Relaxed structures from a DFT study of these cases:
- a C vacancy with added H near the interface of nitrided SiO2 on the polar faces of 4H-SiC
- a C vacancy near the interface of nitrided SiO2 on the polar faces of 4H-SiC

They can include metastable forms and reference structures, such as a clean host or a free molecule. Learned potentials proposed many of the starting structures, and made any amorphous part.

A periodic cell (C82H4N13O62Si122, charge -1), relaxed in r2SCAN:
283
Lattice="11.0972 0 0 -0.4268 11.089 0 -0.4669 -0.38 26.8402" pbc="T T T"
C 7.969 0.712 0.529
C 2.009 2.071 0.704
C 3.272 7.299 0.688
C 0.194 7.961 0.678
C 10.113 2.951 0.784
C 6.325 6.53 0.751
N 4.988 1.39 0.907
C 1.2 5.073 0.85
N 8.357 8.796 0.873
N 5.389 9.576 0.853
N 2.433 10.261 0.927
N 10.526 10.981 0.881
N 7.078 3.623 0.957
N 4.177 4.299 0.961
N 9.235 5.839 0.995
Si 7.087 10.017 1.245
Si 9.711 1.145 1.295
Si 6.664 1.916 1.337
Si 5.011 7.865 1.279
Si 1.979 8.562 1.325
Si 10.028 9.299 1.286
Si 1.559 0.335 1.35
Si 3.742 2.602 1.353
Si 0.748 3.348 1.413
Si 8.761 4.15 1.421
Si 5.825 4.79 1.429
Si 2.929 5.528 1.422
Si 8.033 7.089 1.4
Si 4.122 10.769 1.351
Si -0.173 6.263 1.46
C 1.559 0.391 3.232
C 9.661 1.144 3.191
C 6.692 1.87 3.223
C 3.697 2.606 3.244
C 4.976 7.785 3.192
C 1.977 8.508 3.217
C 10.106 9.248 3.194
C 7.111 10.039 3.171
C 4.126 10.745 3.234
C 0.73 3.351 3.273
C 8.815 4.102 3.285
C 5.839 4.843 3.292
C 2.867 5.577 3.286
C -0.135 6.3 3.307
C 7.963 7.069 3.271
Si 8.819 10.497 3.834
Si 6.262 0.154 3.865
Si 3.271 0.884 3.875
Si 0.276 1.623 3.858
Si 8.388 2.367 3.874
Si 5.411 3.103 3.888
Si 2.437 3.842 3.906
Si 10.531 4.574 3.915
Si 7.54 5.34 3.917
Si 4.566 6.076 3.905
Si 1.575 6.799 3.904
Si 9.673 7.548 3.899
Si 6.682 8.309 3.858
Si 3.693 9.02 3.859
Si 0.702 9.747 3.857
C 0.267 1.631 5.731
C 0.703 9.745 5.744
C 8.816 10.488 5.737
C 6.265 0.153 5.759
C 3.272 0.889 5.76
C 8.392 2.367 5.76
C 5.419 3.107 5.771
C 2.433 3.848 5.787
C 10.534 4.581 5.791
C 7.541 5.334 5.796
C 4.564 6.077 5.792
C 1.571 6.803 5.79
C 9.669 7.541 5.781
C 6.676 8.293 5.766
C 3.693 9.02 5.764
Si 1.543 0.395 6.338
Si 9.665 1.125 6.369
Si 6.692 1.874 6.405
Si 3.717 2.613 6.399
Si 0.72 3.343 6.397
Si 8.82 4.093 6.401
Si 5.836 4.835 6.422
Si 2.859 5.578 6.421
Si -0.142 6.313 6.412
Si 7.96 7.058 6.417
Si 4.973 7.8 6.423
Si 1.985 8.53 6.414
Si 10.097 9.262 6.396
Si 7.109 10.011 6.402
Si 4.13 10.751 6.394
C 1.519 0.407 8.176
C 9.658 1.116 8.238
C 6.698 1.88 8.291
C 3.733 2.617 8.267
C 0.728 3.34 8.276
C 8.821 4.094 8.271
C 5.833 4.832 8.309
C 2.861 5.583 8.3
C -0.144 6.314 8.287
C 7.96 7.049 8.308
C 4.967 7.798 8.317
C 1.978 8.538 8.308
C 10.092 9.256 8.282
C 7.102 10.005 8.298
C 4.135 10.76 8.275
Si 10.94 -0.101 8.879
Si 7.965 0.641 8.927
Si 4.999 1.388 8.946
Si 2.039 2.07 8.858
Si 10.088 2.835 8.859
Si 7.126 3.604 8.937
Si 1.15 5.088 8.898
Si 9.256 5.809 8.933
Si 8.387 8.776 8.94
Si 2.381 10.316 8.858
Si 4.126 4.337 8.953
Si 6.247 6.56 8.95
Si 3.253 7.317 8.973
Si 0.274 8.031 8.96
Si 5.385 9.523 8.955
C 2.129 1.906 10.701
C 10.096 2.803 10.707
C 7.956 0.637 10.826
C 5.072 1.442 10.845
C 7.158 3.62 10.83
C 1.161 5.035 10.755
C 9.258 5.788 10.831
C 6.24 6.555 10.845
C 8.374 8.76 10.837
C 10.387 10.922 10.758
C 4.13 4.335 10.864
C 3.221 7.338 10.883
C 0.227 7.968 10.87
C 5.382 9.511 10.864
Si 2.059 10.885 11.079
Si 0.78 3.194 11.15
H 0.588 0.252 11.269
Si 9.659 1.127 11.432
Si 8.885 4.055 11.435
Si 7.967 7.032 11.444
Si 6.732 1.908 11.461
Si 3.708 2.574 11.482
Si 5.855 4.823 11.481
Si 2.821 5.551 11.499
Si -0.13 6.227 11.494
Si 4.947 7.777 11.509
Si 10.077 9.237 11.493
Si 7.104 10.003 11.47
Si 1.859 8.54 11.602
Si 4.237 10.844 11.586
C 0.777 3.256 12.873
C 9.752 1.143 13.323
C 6.72 1.878 13.339
C 8.004 7.038 13.311
C 3.709 2.579 13.407
C 8.925 4.032 13.351
C 5.912 4.819 13.393
C 2.831 5.484 13.434
C -0.119 6.216 13.446
C 4.969 7.717 13.429
C 10.133 9.286 13.41
C 7.134 9.998 13.363
C 1.958 8.448 13.471
C 4.198 10.711 13.478
C 1.625 0.375 13.809
Si 0.424 1.765 13.92
Si 8.453 2.342 13.933
Si 2.233 3.704 13.899
Si -0.341 4.336 13.887
Si 7.673 5.305 13.923
Si 6.305 0.154 14.014
Si 5.443 3.114 14.003
Si 9.691 7.554 13.97
Si 6.707 8.25 13.98
Si 3.69 8.972 13.982
Si 8.84 10.534 13.953
Si 3.339 0.861 14.126
Si 4.557 5.952 14.052
Si 1.568 6.691 14.118
Si 0.734 9.747 14.166
C 0.742 3.308 15.191
O 7.943 5.41 15.547
H 6.719 8.24 15.462
O 8.479 2.194 15.58
O 3.494 8.885 15.611
O 8.624 10.727 15.599
O 3.744 0.994 15.739
O 4.564 5.679 15.701
N 9.515 7.715 15.692
N 6.401 0.426 15.754
N 5.449 3.12 15.772
N 1.629 6.712 15.906
N 0.733 9.337 15.913
Si 8.024 0.762 16.22
Si 5.165 1.489 16.347
H 0.719 3.314 16.281
Si 2.135 8.358 16.331
Si 8.991 6.26 16.439
Si 5.023 4.496 16.732
O 10.345 5.371 16.739
Si -0.624 8.696 16.755
Si 0.604 6.178 17.209
O 6.107 5.17 17.749
O 8.034 0.883 17.805
O 3.91 3.919 17.816
O 8.239 6.721 17.768
O 0.007 7.593 17.787
O 2.609 8.308 17.861
O 9.729 9.604 17.882
O 5.036 1.567 17.974
Si 6.881 6.342 18.533
O 1.157 5.587 18.646
O 5.986 7.688 18.68
O 0.309 0.587 18.804
Si 4.027 2.593 18.753
O 2.568 1.923 18.938
Si 10.019 10.43 19.231
Si 7.665 0.393 19.288
O 6.068 10.347 19.317
Si 2.495 8.798 19.374
O 2.093 10.363 19.367
Si 1.753 0.688 19.538
Si 5.567 8.844 19.731
O 9.037 -0.23 19.842
O 7.424 5.819 19.96
Si 0.684 6.346 20.037
O 3.981 8.768 20.008
O 10.14 6.216 20.143
O 1.462 7.792 20.134
O 7.416 1.735 20.155
O 4.599 2.862 20.236
O -0.363 9.771 20.572
Si 8.798 5.529 20.765
O 8.919 3.901 20.885
O 1.438 0.836 21.141
O 6.268 8.451 21.131
Si 7.915 2.713 21.355
O 1.179 5.612 21.405
Si 5.112 2.633 21.744
Si 0.219 10.662 21.817
O 6.542 3.381 21.923
O 5.405 1.08 22.134
O 8.565 6.152 22.231
O 7.588 10.44 22.18
O 8.656 1.845 22.512
Si 6.602 9.211 22.498
O 10.534 0.052 22.757
O 3.977 3.132 22.767
O 1.264 9.902 22.799
Si 8.982 0.336 23.005
Si 1.278 5.778 23.002
O 5.283 9.807 23.212
O 2.328 6.928 23.436
Si 5.268 0.238 23.509
Si 7.715 6.621 23.498
O 7.316 8.174 23.467
O 1.818 4.381 23.584
O 6.384 5.711 23.662
O -0.115 6.135 23.729
O 3.713 0.23 23.875
Si 3.177 3.669 24.052
Si 2.029 10.363 24.158
O 8.645 0.02 24.576
O 6.147 0.858 24.742
O 4.574 7.325 24.674
O 4.194 4.686 24.792
Si 5.285 5.873 24.826
O 8.619 6.546 24.816
Si 2.977 7.529 24.781
O 2.562 9.064 24.932
O 1.49 0.138 25.115
O 2.644 2.531 25.071
Si 10.111 6.06 25.091
O -0.066 2.169 25.194
O 8.254 2.375 25.334
O 9.964 4.476 25.447
Si 7.598 0.867 25.5
Si 1.408 1.659 25.675
Si 9.719 2.918 25.809
O 2.519 6.704 26.109
O -0.297 7.155 26.108
O 6.122 5.89 26.2
H 0.783 4.705 26.601

A periodic cell (C82H4N13O62Si122, charge -3), relaxed in r2SCAN:
283
Lattice="11.0972 0 0 -0.4268 11.089 0 -0.4669 -0.38 26.8402" pbc="T T T"
C 7.968 0.713 0.528
C 2.005 2.072 0.706
C 3.27 7.301 0.694
C 0.192 7.963 0.682
C 10.109 2.955 0.786
C 1.198 5.074 0.848
C 6.321 6.533 0.755
N 4.985 1.392 0.902
N 7.072 3.624 0.949
N 8.355 8.799 0.873
N 5.386 9.575 0.851
N 2.432 10.262 0.925
N 10.525 10.982 0.88
N 4.174 4.3 0.957
N 9.232 5.841 0.987
Si 9.709 1.149 1.303
Si 6.662 1.915 1.344
Si 5.008 7.867 1.29
Si 1.978 8.564 1.333
Si 10.027 9.302 1.295
Si 7.082 10.02 1.256
Si 1.557 0.334 1.361
Si 3.74 2.603 1.36
Si 0.744 3.351 1.419
Si 8.756 4.151 1.427
Si 5.823 4.792 1.434
Si 2.926 5.53 1.428
Si 8.031 7.092 1.406
Si 4.124 10.771 1.361
Si -0.175 6.264 1.465
C 1.558 0.392 3.233
C 9.66 1.146 3.192
C 6.691 1.872 3.223
C 3.695 2.606 3.242
C 4.975 7.787 3.196
C 1.976 8.51 3.219
C 10.106 9.251 3.196
C 7.111 10.042 3.172
C 4.126 10.747 3.236
C 0.727 3.352 3.273
C 8.81 4.105 3.283
C 5.837 4.846 3.289
C 2.865 5.577 3.284
C -0.138 6.304 3.303
C 7.96 7.071 3.27
Si 8.819 10.499 3.843
Si 6.261 0.156 3.87
Si 3.27 0.883 3.884
Si 0.277 1.621 3.868
Si 8.385 2.37 3.878
Si 5.411 3.106 3.893
Si 2.436 3.842 3.912
Si 10.526 4.58 3.915
Si 7.537 5.343 3.922
Si 4.564 6.076 3.912
Si 1.573 6.798 3.907
Si 9.671 7.551 3.905
Si 6.683 8.311 3.867
Si 3.692 9.022 3.868
Si 0.703 9.75 3.868
C 0.27 1.629 5.734
C 0.708 9.746 5.749
C 8.818 10.492 5.739
C 6.264 0.153 5.761
C 3.274 0.885 5.76
C 8.39 2.369 5.76
C 5.421 3.109 5.766
C 2.431 3.845 5.782
C 10.527 4.588 5.78
C 7.538 5.339 5.795
C 4.562 6.076 5.792
C 1.571 6.798 5.785
C 9.67 7.547 5.78
C 6.676 8.296 5.768
C 3.695 9.016 5.765
Si 1.552 0.396 6.371
Si 9.667 1.131 6.378
Si 6.69 1.875 6.414
Si 3.719 2.609 6.403
Si 0.71 3.35 6.396
Si 8.817 4.098 6.406
Si 5.834 4.835 6.431
Si 2.856 5.571 6.429
Si -0.143 6.315 6.417
Si 7.962 7.063 6.425
Si 4.974 7.799 6.433
Si 1.987 8.523 6.424
Si 10.102 9.267 6.407
Si 7.112 10.014 6.413
Si 4.129 10.747 6.41
C 1.538 0.41 8.201
C 9.658 1.127 8.238
C 0.705 3.358 8.248
C 6.692 1.878 8.294
C 3.738 2.609 8.251
C 8.811 4.103 8.27
C 5.83 4.833 8.311
C 2.86 5.568 8.3
C -0.147 6.321 8.285
C 7.964 7.058 8.309
C 4.972 7.794 8.32
C 1.985 8.517 8.298
C 10.102 9.266 8.283
C 7.111 10.007 8.301
C 4.137 10.748 8.28
Si -0.148 -0.083 8.895
Si 7.967 0.648 8.936
Si 2.024 2.117 8.875
Si 10.086 2.848 8.861
Si 7.119 3.604 8.941
Si 1.144 5.092 8.909
Si 9.256 5.815 8.937
Si 2.39 10.284 8.907
Si 4.983 1.376 8.953
Si 4.122 4.317 8.97
Si 6.254 6.559 8.957
Si 3.259 7.295 8.982
Si 0.284 8.036 8.967
Si 8.403 8.786 8.951
Si 5.395 9.52 8.969
C 2.087 2.199 10.638
C 10.084 2.841 10.706
C 10.801 -0.116 10.757
C 7.952 0.653 10.83
C 5.033 1.407 10.846
C 7.147 3.616 10.832
C 1.139 5.11 10.767
C 9.257 5.802 10.832
C 6.267 6.555 10.847
C 8.417 8.773 10.845
C 4.158 4.317 10.874
C 3.269 7.245 10.88
C 0.252 7.992 10.87
C 5.44 9.492 10.869
Si 0.767 3.287 11.15
Si 2.094 10.639 11.124
H 0.659 0.273 11.157
Si 9.667 1.159 11.429
Si 8.873 4.068 11.432
Si 7.984 7.05 11.443
Si 6.698 1.898 11.454
Si 3.658 2.56 11.463
Si 5.857 4.826 11.477
Si 2.838 5.519 11.491
Si -0.132 6.272 11.491
Si 4.967 7.765 11.5
Si 10.129 9.28 11.491
Si 7.133 10.007 11.467
Si 1.954 8.458 11.582
Si 4.223 10.776 11.572
C 0.746 3.286 12.882
C 9.739 1.166 13.326
C 6.701 1.883 13.338
C 8.006 7.05 13.316
C 3.684 2.578 13.412
C 8.908 4.05 13.353
C 5.905 4.824 13.394
C 2.829 5.484 13.435
C -0.13 6.238 13.448
C 4.975 7.718 13.426
C 10.14 9.303 13.418
C 7.139 10.009 13.367
C 1.963 8.436 13.489
C 4.181 10.708 13.494
Si 0.408 1.792 13.949
Si 8.437 2.356 13.923
Si 2.212 3.715 13.9
Si -0.355 4.363 13.891
Si 7.661 5.317 13.919
Si 8.848 10.554 13.948
Si 6.29 0.156 14.004
C 1.572 0.415 13.995
Si 5.418 3.115 13.987
Si 4.552 5.958 14.042
Si 9.694 7.572 13.966
Si 6.707 8.262 13.973
Si 3.687 8.968 13.982
Si 3.304 0.865 14.144
Si 1.564 6.689 14.112
Si 0.74 9.768 14.175
C 0.724 3.366 15.204
H 6.72 8.25 15.459
O 8.466 2.213 15.579
O 7.92 5.425 15.552
O 3.514 8.845 15.623
O 8.637 10.741 15.604
O 4.567 5.692 15.703
N 9.518 7.717 15.701
N 6.41 0.428 15.757
O 3.762 0.999 15.76
N 5.451 3.128 15.768
N 1.621 6.676 15.917
N 0.751 9.301 15.934
Si 8.03 0.774 16.204
Si 5.181 1.496 16.339
H 0.712 3.376 16.296
Si 2.145 8.32 16.321
Si 8.973 6.27 16.436
Si 5.016 4.499 16.716
O 10.308 5.367 16.777
Si -0.605 8.677 16.76
Si 0.589 6.157 17.206
O 8.047 0.89 17.799
O 3.903 3.923 17.813
O 6.09 5.165 17.761
O 8.215 6.739 17.768
O 0.001 7.571 17.811
O 2.621 8.261 17.863
O 9.743 9.593 17.891
O 5.061 1.581 17.977
Si 6.862 6.346 18.524
Si 4.03 2.592 18.734
O 1.142 5.566 18.655
O 5.958 7.686 18.686
O 0.286 0.604 18.821
O 2.574 1.91 18.924
Si 10.01 10.43 19.228
Si 7.66 0.393 19.267
O 2.061 10.346 19.33
O 6.058 10.351 19.307
Si 2.484 8.785 19.355
Si 1.749 0.682 19.518
Si 5.549 8.853 19.725
O 9.022 -0.242 19.838
O 7.407 5.83 19.96
Si 0.669 6.347 20.025
O 3.964 8.791 20.015
O 7.408 1.728 20.149
O 10.123 6.222 20.148
O 1.456 7.789 20.139
O 4.58 2.861 20.234
O -0.374 9.778 20.579
Si 8.781 5.532 20.756
O 8.904 3.901 20.871
O 1.459 0.828 21.13
O 6.255 8.464 21.125
Si 7.902 2.711 21.343
O 1.157 5.616 21.404
Si 5.099 2.632 21.735
Si 0.221 10.672 21.813
O 6.53 3.381 21.911
O 5.401 1.081 22.132
O 8.552 6.138 22.231
O 7.599 10.433 22.183
O 8.642 1.848 22.504
Si 6.601 9.214 22.494
O 10.537 0.081 22.748
O 3.969 3.131 22.765
O 1.257 9.909 22.802
Si 8.981 0.344 23.006
Si 1.261 5.783 22.998
O 5.288 9.815 23.213
O 2.306 6.936 23.435
Si 5.27 0.244 23.512
Si 7.706 6.612 23.498
O 7.307 8.165 23.457
O 1.812 4.386 23.572
O 6.376 5.703 23.663
O -0.131 6.133 23.729
O 3.713 0.234 23.87
Si 3.166 3.67 24.049
Si 2.026 10.37 24.159
O 8.644 0.025 24.574
O 4.563 7.323 24.639
O 6.153 0.864 24.738
O 4.184 4.688 24.783
Si 5.274 5.876 24.825
O 8.612 6.545 24.813
Si 2.968 7.531 24.778
O 2.565 9.069 24.923
O 1.487 0.145 25.11
O 2.632 2.532 25.061
Si 10.103 6.059 25.101
O -0.071 2.169 25.191
O 8.255 2.376 25.328
O 9.958 4.473 25.438
Si 7.601 0.868 25.512
Si 1.401 1.662 25.686
Si 9.717 2.918 25.819
O 2.524 6.71 26.107
O -0.302 7.16 26.104
O 6.105 5.907 26.195
H 0.782 4.704 26.599

A periodic cell (C82H4N13O62Si122, charge -2, net moment 1 μB), relaxed in r2SCAN:
283
Lattice="11.0972 0 0 -0.4268 11.089 0 -0.4669 -0.38 26.8402" pbc="T T T"
C 7.969 0.712 0.528
C 2.009 2.071 0.704
C 3.271 7.3 0.689
C 0.194 7.962 0.679
C 10.112 2.952 0.783
C 1.2 5.074 0.848
C 6.324 6.531 0.752
N 4.987 1.39 0.904
N 8.358 8.797 0.872
N 5.389 9.576 0.851
N 2.433 10.261 0.925
N 10.526 10.982 0.879
N 7.077 3.623 0.952
N 4.176 4.299 0.957
N 9.234 5.84 0.99
Si 7.087 10.016 1.25
Si 9.711 1.146 1.299
Si 6.663 1.916 1.339
Si 5.011 7.866 1.284
Si 1.979 8.563 1.328
Si 10.028 9.301 1.29
Si 1.559 0.335 1.355
Si 3.742 2.602 1.356
Si 0.747 3.349 1.416
Si 8.758 4.151 1.423
Si 5.824 4.791 1.431
Si 2.928 5.528 1.424
Si 8.032 7.09 1.403
Si 4.122 10.77 1.355
Si -0.174 6.265 1.46
C 1.559 0.391 3.231
C 9.661 1.146 3.191
C 6.692 1.87 3.221
C 3.697 2.606 3.241
C 4.977 7.786 3.192
C 1.977 8.508 3.216
C 10.107 9.25 3.193
C 7.111 10.04 3.17
C 4.127 10.745 3.233
C 0.729 3.352 3.271
C 8.813 4.103 3.281
C 5.838 4.844 3.289
C 2.867 5.577 3.283
C -0.136 6.302 3.302
C 7.963 7.07 3.27
Si 8.819 10.499 3.839
Si 6.262 0.154 3.87
Si 3.271 0.883 3.88
Si 0.277 1.623 3.864
Si 8.387 2.368 3.878
Si 5.411 3.103 3.891
Si 2.437 3.842 3.909
Si 10.529 4.577 3.915
Si 7.539 5.342 3.92
Si 4.566 6.076 3.909
Si 1.575 6.797 3.906
Si 9.673 7.55 3.903
Si 6.682 8.31 3.863
Si 3.693 9.02 3.864
Si 0.703 9.749 3.864
C 0.268 1.631 5.732
C 0.706 9.746 5.746
C 8.817 10.491 5.737
C 6.265 0.153 5.759
C 3.273 0.887 5.759
C 8.39 2.368 5.759
C 5.42 3.108 5.767
C 2.432 3.846 5.782
C 10.529 4.586 5.782
C 7.539 5.338 5.794
C 4.563 6.077 5.791
C 1.571 6.799 5.785
C 9.67 7.545 5.779
C 6.676 8.295 5.765
C 3.694 9.018 5.763
Si 1.548 0.396 6.357
Si 9.666 1.129 6.375
Si 6.691 1.875 6.412
Si 3.719 2.611 6.401
Si 0.714 3.348 6.396
Si 8.818 4.096 6.404
Si 5.835 4.835 6.427
Si 2.857 5.573 6.426
Si -0.144 6.314 6.414
Si 7.962 7.061 6.422
Si 4.973 7.8 6.429
Si 1.986 8.524 6.418
Si 10.1 9.265 6.403
Si 7.111 10.013 6.409
Si 4.129 10.749 6.403
C 1.529 0.411 8.19
C 9.657 1.123 8.236
C 6.694 1.879 8.292
C 3.737 2.613 8.255
C 0.713 3.352 8.255
C 8.815 4.099 8.268
C 5.832 4.833 8.309
C 2.861 5.574 8.298
C -0.147 6.318 8.283
C 7.963 7.055 8.308
C 4.97 7.795 8.318
C 1.982 8.523 8.298
C 10.099 9.262 8.281
C 7.107 10.006 8.299
C 4.135 10.752 8.277
Si -0.153 -0.09 8.888
Si 7.966 0.645 8.933
Si 2.03 2.103 8.87
Si 10.088 2.844 8.86
Si 7.122 3.604 8.94
Si 1.146 5.091 8.904
Si 9.256 5.812 8.935
Si 8.398 8.782 8.947
Si 2.382 10.294 8.875
Si 4.988 1.381 8.951
Si 4.125 4.325 8.963
Si 6.252 6.559 8.954
Si 3.257 7.302 8.977
Si 0.28 8.033 8.964
Si 5.391 9.521 8.964
C 2.099 2.104 10.659
C 10.09 2.827 10.706
C 10.812 -0.134 10.757
C 7.955 0.647 10.828
C 5.046 1.421 10.846
C 7.151 3.617 10.83
C 1.148 5.084 10.761
C 9.257 5.795 10.831
C 6.259 6.556 10.845
C 8.403 8.769 10.841
C 4.15 4.326 10.868
C 3.254 7.276 10.881
C 0.241 7.979 10.87
C 5.419 9.498 10.867
Si 0.775 3.255 11.149
Si 2.096 10.688 11.098
H 0.642 0.283 11.178
Si 9.667 1.147 11.43
Si 8.878 4.062 11.433
Si 7.979 7.044 11.443
Si 6.711 1.902 11.457
Si 3.673 2.569 11.468
Si 5.857 4.826 11.478
Si 2.833 5.53 11.494
Si -0.132 6.253 11.492
Si 4.961 7.767 11.505
Si 10.112 9.265 11.492
Si 7.124 10.005 11.469
Si 1.919 8.475 11.591
Si 4.237 10.805 11.582
C 0.757 3.275 12.878
C 9.745 1.157 13.324
C 6.709 1.88 13.338
C 8.006 7.045 13.313
C 3.693 2.579 13.409
C 8.915 4.042 13.351
C 5.908 4.822 13.392
C 2.83 5.483 13.434
C -0.126 6.228 13.447
C 4.974 7.717 13.427
C 10.139 9.295 13.415
C 7.138 10.005 13.366
C 1.962 8.437 13.483
C 4.188 10.709 13.488
C 1.593 0.397 13.924
Si 0.415 1.781 13.936
Si 8.444 2.35 13.927
Si 2.22 3.71 13.899
Si -0.35 4.351 13.89
Si 7.666 5.311 13.92
Si 6.298 0.155 14.009
Si 5.427 3.114 13.993
Si 4.554 5.954 14.046
Si 9.694 7.564 13.969
Si 6.708 8.257 13.976
Si 3.689 8.967 13.984
Si 8.847 10.546 13.95
Si 3.318 0.864 14.138
Si 1.566 6.687 14.117
Si 0.739 9.758 14.174
C 0.731 3.341 15.199
O 7.929 5.418 15.549
H 6.721 8.246 15.46
O 8.472 2.205 15.578
O 3.506 8.858 15.619
O 8.634 10.735 15.602
O 4.567 5.686 15.701
N 9.517 7.715 15.697
N 6.408 0.427 15.756
O 3.757 0.997 15.751
N 5.452 3.125 15.769
N 1.625 6.686 15.913
N 0.745 9.31 15.926
Si 8.03 0.769 16.211
Si 5.177 1.493 16.343
H 0.715 3.349 16.29
Si 2.142 8.331 16.326
Si 8.98 6.264 16.438
Si 5.02 4.497 16.723
O 10.323 5.367 16.761
Si -0.612 8.682 16.758
Si 0.595 6.162 17.208
O 8.044 0.886 17.801
O 3.907 3.92 17.814
O 6.098 5.165 17.756
O 8.225 6.731 17.768
O 0.003 7.576 17.802
O 2.618 8.275 17.863
O 9.739 9.596 17.887
O 5.054 1.575 17.976
Si 6.87 6.342 18.528
Si 4.03 2.592 18.741
O 1.149 5.571 18.651
O 5.969 7.684 18.684
O 0.295 0.597 18.817
O 2.574 1.913 18.931
Si 10.014 10.428 19.23
Si 7.663 0.39 19.274
O 2.073 10.35 19.343
O 6.062 10.347 19.309
Si 2.489 8.788 19.363
Si 1.752 0.683 19.526
Si 5.556 8.848 19.726
O 9.028 -0.241 19.84
O 7.415 5.823 19.96
Si 0.676 6.344 20.029
O 3.971 8.781 20.013
O 10.131 6.217 20.147
O 1.459 7.788 20.138
O 7.411 1.727 20.152
O 4.589 2.86 20.235
O -0.369 9.773 20.577
Si 8.789 5.527 20.759
O 8.912 3.897 20.875
O 1.454 0.828 21.136
O 6.26 8.458 21.127
Si 7.91 2.709 21.347
O 1.168 5.611 21.404
Si 5.107 2.631 21.738
Si 0.222 10.665 21.814
O 6.538 3.378 21.918
O 5.403 1.078 22.132
O 8.559 6.137 22.232
O 7.597 10.433 22.183
O 8.651 1.845 22.507
Si 6.603 9.211 22.495
O 10.539 0.065 22.754
O 3.976 3.13 22.767
O 1.261 9.902 22.802
Si 8.984 0.338 23.004
Si 1.271 5.779 22.998
O 5.288 9.81 23.216
O 2.32 6.93 23.435
Si 5.269 0.239 23.51
Si 7.711 6.613 23.496
O 7.311 8.165 23.46
O 1.816 4.383 23.578
O 6.38 5.704 23.663
O -0.121 6.134 23.729
O 3.715 0.229 23.875
Si 3.173 3.668 24.05
Si 2.028 10.364 24.158
O 8.647 0.023 24.575
O 6.15 0.861 24.74
O 4.57 7.324 24.66
O 4.189 4.686 24.79
Si 5.28 5.873 24.825
O 8.616 6.544 24.814
Si 2.974 7.528 24.779
O 2.563 9.064 24.929
O 1.49 0.14 25.113
O 2.64 2.531 25.066
Si 10.107 6.06 25.094
O -0.067 2.17 25.193
O 8.255 2.376 25.331
O 9.963 4.474 25.443
Si 7.6 0.868 25.503
Si 1.406 1.659 25.678
Si 9.719 2.918 25.812
O 2.521 6.705 26.108
O -0.3 7.159 26.104
O 6.115 5.896 26.197
H 0.783 4.705 26.599
